Calculated properties

With r²SCAN, we obtain for MoNiRu (P21/m, No. 11) a resistivity times mean free path along worst axis of 11.8 ×10⁻¹⁶ Ω m².